Simulation summary

amorphous Ga-Zn mixed oxide with a molar Ga-to-Zn ratio of 1:5, mean spectrum of 8 random O atoms, quenched structure 6, no defects, broadening of 1 eV, energy axis shifted so the ZnO peak matches experiment by LAK with a full core hole on r2SCAN geometries (remark: such values missed their lab check; a learned potential made the glass) → O K-edge onset energy (σ = 0.25 Mb) 532.14 eV, normalized first moment of the O K-edge XAS spectrum over 528–548 eV 538.48 eV, O K-edge XAS peak position (only peak) 534.8 eV
clean (2×2)-reconstructed GaAs(111)B surface, reaction As4(g) → As4* (adsorption of a growth species), in-plane supercell area 1.66 nm² by HSE06-D3(BJ)//r2SCAN+rVV10 (remark: not checked against measurements) → adsorption energy E_ads (negative if bound) -0.97 eV
AlH3(N(CH3)3) adsorbed on Al/Rh-terminated RhAl(110) precovered with 15.8 Al per nm², slab cell with a surface area of 1.01 nm² by optB88-vdW//rev-vdW-DF2 (remark: the same calculation in rev-vdW-DF2 missed its lab check on clean surfaces; the surface itself rearranges; an adsorbed state may be short-lived) → E_ads (negative if bound) -1.37 eV
m-HfO₂, complex formed by a titanium atom occupying a hafnium lattice site and a lutetium atom occupying a hafnium lattice site, charge +2, spin 3/2, about C1 symmetry, nucleus: O with 2 Hf at 2.12 to 2.23 Å and 1 Lu at 2.29 Å, 5.08 Å from the atom with the most spin by DD-PBE0 on HSE06 geometries → isotropic ¹⁷O HFCC -14.4 MHz, A_dip(¹⁷O) (A∥ = A_iso + 2A_dip) -38.8 MHz, ¹⁷O NQCC -13.5 MHz, N↑ − N↓ in the atom's Voronoi cell 0.780 electrons
clean Pt(111), reaction AlMe3 → AlMe2* + Me* (dissociative adsorption), in-plane supercell area 1.07 nm² by rev-vdW-DF2//r2SCAN+rVV10 (remark: not checked against measurements; its electronic state is in doubt; other bonds change too) → E_rxn (product vs. separated reactants) -3.34 eV
Si, complex formed by a silicon self-interstitial and a substitutional aluminum impurity, total magnetic moment 1 μB for q = +2 and 0 μB for q = +1 by DFT-HSE06 (remark: it has rearranged away from the named sites) → (2+/+) thermodynamic transition level above the valence band edge 0.20 eV, (2+/+) thermodynamic transition level below the conduction band edge 0.94 eV
elementary step Al(CH₃)₃* ⟶ Al(CH₃)₂* + CH₃* on Al₃Ti(110) (Al termination) precovered with 3.6 N(CH₃)₂/nm², slab cell with a surface area of 1.4 nm² by harmonic transition-state theory on optB88-vdW//rev-vdW-DF2 (remark: the same calculation in rev-vdW-DF2 missed its lab check on clean surfaces' barriers; the layer rearranges into a higher form than its reference, and a lower one may exist; an adsorbed state may be short-lived; the barrier may be far too high, as the top wasn't joined to the reactant; no saddle, as the path falls straight to the products; further bonds break past the saddle) → log10 of the site-normalized backward rate constant in s⁻¹ at unit coverages, 300 °C 3.5
Er-substituted m-phase ZrO₂ (P21/c) with an Er cation fraction of 6.25% and a compensating O-vacancy fraction of 1.56%, epitaxially strained to the (111) plane of the polar phase at +2% biaxial strain, in its own lowest-energy orientation, single Zr₃₀Er₂O₆₃ SQS by DFT-PBEsol (remark: not checked against measurements) → relative energy (polar Pca2_1 film = 0) -9.0 meV per formula unit
F interstitial at the B20-CoSi(001)/Ru(0001) CSL interface, most favourable solute site, one atom per 0.96 nm² of interface, 5:15 surface-cell matching, twisted by 11.6°, Ru lattice strained 2.5% and -1.4% by DFT-r2SCAN (remark: an idealized interface, with no sites tried inside the Ru; r2SCAN probably overstates its magnetism; may not be fully relaxed; the host has moments that may be an artifact; the interface was relaxed in a higher electronic state) → nearest Si neighbor distance of the F solute 1.68 Å, nearest Co neighbor distance of the F solute 2.00 Å, atoms-in-molecules (AIM) charge of the F solute atom -0.92 e, Hirshfeld magnetic moment of the F solute 0.01 Bohr magnetons, Voronoi volume VV of solute F 10.5 Å³
corundum (Al₂O₃), carbon atom occupying an oxygen lattice site, uncharged, 2 unpaired e⁻ by DFT-r2SCAN → d(C–Al) for the 2 closest Al atoms 1.93 Å, harmonic carbon–aluminum stretch constant for the 2 closest aluminum atoms 11.6 eV/Å², 3rd to 4th shortest C–Al interatomic distance 2.08 Å, C–Al bond-stretching force constant k (3rd–4th closest Al atoms) 4.2 eV/Å²
cubic O₃Y₂, complex formed by an oxygen vacancy and a calcium atom occupying an yttrium lattice site, charge 0, spin 1/2, on the Y site with 6 O at a mean 2.28 Å, about C1 symmetry, nucleus: Y with 5 O at 2.17 to 2.31 Å, 3.71 Å from the atom with the most spin by DD-PBE0 on HSE06 geometries (remark: the isotropic part lacks core polarization) → ⁸⁹Y Fermi contact coupling a_iso -27.2 MHz, anisotropic ⁸⁹Y hyperfine parameter b (A∥ = a + 2b) -4.17 MHz
O interstitial in an amorphous In-Zn mixed oxide (In:Zn = 1:3 by moles of metal), charge -1, with O bonded to Zn at 1.92 Å, Zn at 1.98 Å, Zn at 2.15 Å, Zn at 2.48 Å by DFT-r2SCAN (remark: a learned potential made the glass; a lower form of another sort isn't counted) → Bader charge q_Bader of that O -1.08 e